Computed values

When BaFeMo2O8 in C2/m, #12 is calculated with r²SCAN+U, the conduction-band effective mass along a is 1.3 m_0, the effective electron mass in the b direction is 1.7 m_0 and the effective electron mass in the c direction is 12 m_0.
We ran r²SCAN+rVV10 on C12H16N2O4 in P21/c, #14 and found that its conduction-band effective mass along a is 2.7 m_0.
We ran DFT (r2SCAN) on MgHgSi2As4 in I-4, #82 and found that its effective mass of conduction electrons within the a–b plane is 0.099 m_0 and its effective electron mass in the c direction is 0.19 m_0.
We ran DFT (r2SCAN) on potassium permanganate in Pnma, #62 and found that its conduction-band effective mass along a is 5.3 m_0, its effective electron mass in the b direction is 9.2 m_0 and its effective electron mass in the c direction is 9.9 m_0.
When Na2ErPuO6 in R-3, #148 is calculated with DFT (r2SCAN), the effective mass of conduction electrons within the a–b plane is 8.2 m_0 and the effective electron mass in the c direction is 6.5 m_0.
When Na2UTeO7 in Ama2, #40 is calculated with DFT (r2SCAN), the conduction-band effective mass along a is 37 m_0.
When RbMgAuSe2 in Cmme, #67 is calculated with r²SCAN+rVV10, the effective electron mass in the c direction is 0.32 m_0, the effective electron mass in the b direction is 0.35 m_0 and the conduction-band effective mass along a is 0.45 m_0.
When BaCaZnSb2 in Cmc21, #36 is calculated with r²SCAN+rVV10, the conduction-band effective mass along a is 0.13 m_0, the effective electron mass in the c direction is 0.61 m_0 and the effective electron mass in the b direction is 0.89 m_0.
When Fr2Pd3S4 in Fmmm, #69 is calculated with r²SCAN+rVV10, the conduction-band effective mass along a is 0.72 m_0, the effective electron mass in the b direction is 1.2 m_0 and the effective electron mass in the c direction is 2.3 m_0.
We ran r²SCAN+U+rVV10 on Fr6Co2O5 in Cm, #8 and found that its effective electron mass in the b direction is 0.32 m_0, its m_e* (2° from [101]) is 0.34 m_0 and its m_e* (3° from [10−1]) is 0.37 m_0.
We ran r²SCAN+U+rVV10 on PbVI4 in C2/m, #12 and found that its m_e* at 12° from the ab-plane normal is 0.99 m_0, its effective electron mass in the b direction is 1.9 m_0 and its electron effective mass along a direction 12° from [100] is 2.7 m_0.
We ran r²SCAN+rVV10 on FrLiPbS2 in C2/m and found that its m_e* (23° from [10−1]) is 0.38 m_0, its [101]-direction electron mass is 0.57 m_0 and its effective electron mass in the b direction is 0.58 m_0.
We ran r²SCAN+rVV10 on InSbCl6 in P3 and found that its effective mass of conduction electrons within the a–b plane is 0.90 m_0 and its effective electron mass in the c direction is 0.77 m_0.
When KAlH4P4O14 in P-1 is calculated with r²SCAN+rVV10, the m_e* (24° from [01−1]) is 0.50 m_0, the effective electron mass at 28° to the a* axis is 0.53 m_0 and the m_e* (8° from [101]) is 0.56 m_0.
When KCu2Br2Cl in Cmcm, #63 is calculated with r²SCAN+rVV10, the conduction-band effective mass along a is 0.36 m_0, the effective electron mass in the b direction is 0.36 m_0 and the effective electron mass in the c direction is 0.41 m_0.
We ran DFT (r2SCAN) on MgNb2Co3Bi3 in Cc, #9 and found that its m_e* (7° from [101]) is 1.2 m_0, its effective electron mass in the b direction is 1.2 m_0 and its m_e* (7° from [10−1]) is 3.3 m_0.
We ran r²SCAN+rVV10 on Au(AsF6)F in P21/c and found that its effective electron mass in the c direction is 1.7 m_0 and its effective electron mass in the b direction is 24 m_0.
We ran DFT (r2SCAN) on Ca2NbN3 in Cmce and found that its conduction-band effective mass along a is 0.35 m_0, its effective electron mass in the c direction is 0.66 m_0 and its effective electron mass in the b direction is 1.9 m_0.
When RbK2In3F12 in R-3m, #166 is calculated with DFT (r2SCAN), the effective mass of conduction electrons within the a–b plane is 0.61 m_0 and the effective electron mass in the c direction is 0.74 m_0.
We ran DFT (r2SCAN) on Tl6UO6 in R-3, #148 and found that its effective mass of conduction electrons within the a–b plane is 6.5 m_0 and its effective electron mass in the c direction is 11 m_0.
We ran DFT (r2SCAN) on Li2CaNbF8 in I-4 and found that its effective mass of conduction electrons within the a–b plane is 5.8 m_0.
When Ga2SbAs in I-42d, #122 is calculated with r²SCAN+rVV10, the effective mass of conduction electrons within the a–b plane is 0.047 m_0 and the effective electron mass in the c direction is 0.045 m_0.
When Pb2PtNpO6 in C2/m, #12 is calculated with DFT (r2SCAN), the effective electron mass in the b direction is 1.3 m_0 and the effective electron mass in the c direction is 1.6 m_0.
We ran DFT (r2SCAN) on cesium pertechnetate in Pnma, #62 and found that its effective electron mass in the b direction is 3.6 m_0, its effective electron mass in the c direction is 8.1 m_0 and its conduction-band effective mass along a is 10 m_0.
We ran r²SCAN+rVV10 on RbCeCdTe3 in Cmcm and found that its conduction-band effective mass along a is 12 m_0 and its effective electron mass in the c direction is 21 m_0.
When BaGeB2Se6 in P1, #1 is calculated with DFT (r2SCAN), the m_e* at 18° from the ab-plane normal is 1.0 m_0, the m_e* (16° from [11−1]) is 2.0 m_0 and the m_e* (12° from [1−10]) is 3.5 m_0.
When CaLaAsTe in R3m is calculated with r²SCAN+rVV10, the effective mass of conduction electrons within the a–b plane is 0.38 m_0 and the effective electron mass in the c direction is 0.37 m_0.
When C7H7Br in P21, #4 is calculated with r²SCAN+rVV10, the effective electron mass in the b direction is 2.4 m_0, the electron effective mass along a direction 3° from [100] is 2.8 m_0 and the m_e* at 3° from the ab-plane normal is 11 m_0.
When K2NaZnB5O10 in C2/c, #15 is calculated with DFT (r2SCAN), the conduction-band effective mass along a is 0.54 m_0, the m_e* (⊥ ab) is 0.60 m_0 and the effective electron mass in the b direction is 0.60 m_0.
When LiCo(SeO4)2 in C2/m, #12 is calculated with r²SCAN+U, the conduction-band effective mass along a is 4.3 m_0 and the effective electron mass in the b direction is 7.9 m_0.
When InTaO3 in C2/m is calculated with DFT (r2SCAN), the conduction-band effective mass along a is 0.53 m_0, the effective electron mass in the b direction is 0.71 m_0 and the m_e* (⊥ ab) is 0.83 m_0.
When K2MgS2 in Ibam, #72 is calculated with r²SCAN+rVV10, the effective electron mass in the c direction is 0.32 m_0, the conduction-band effective mass along a is 0.33 m_0 and the effective electron mass in the b direction is 0.37 m_0.